DFT results

formula  space group  system  theory  remark  result
HfPt2Ge3 (hafnium platinum germanide)  Pm, no. 6  -  MS-PBEl  doubtful: it includes the strain energy of another functional's geometry  ΔH_f -0.40 eV per atom
Mg6GeO8  Fm-3m, no. 225  -  HSE06 hybrid DFT  -  calculated band gap E_g 6.21 eV
Hf2CN4  P-3m1, no. 164  uniaxial [0001] strain of -1%  HSE06 hybrid DFT  -  calculated band gap E_g 3.55 eV
CaGeF6  Fm-3m, no. 225  -  r2SCAN meta-GGA  doubtful  orientationally averaged effective hole mass (harmonic average) 4.613 m_0